We ran r2SCAN+rVV10 on ordered Cd<sub>0.5</sub>Zn<sub>0.5</sub>Se<sub>0.25</sub>S<sub>0.75</sub> in C2 and found that its magnetic moment per atom is 0.00 Bohr magnetons per atom.
We ran r2SCAN+U on ferrocolumbite (iron(II) niobate) (remark: the magnetic order is undecided) and found that its magnetic moment per atom is 0.00 Bohr magnetons per atom.
We ran r2SCAN on SnNi<sub>2</sub>Tm<sub>2</sub> in P4/mbm (remark: 4f moments left out) and found that its magnetic moment per atom is 0.00 Bohr magnetons per atom.
We ran r2SCAN+rVV10 on InSn2Br5 in I4/mcm and found that its magnetic moment per atom is 0.00 Bohr magnetons per atom.